Simulation summary

When In3Mo15Se19 (P21/m) is calculated with r2SCAN, the net magnetic moment is 0.00 μB per atom.

We ran r2SCAN on SrLaGa4 (P6/mmm) and found that its net magnetic moment is 0.00 μB per atom.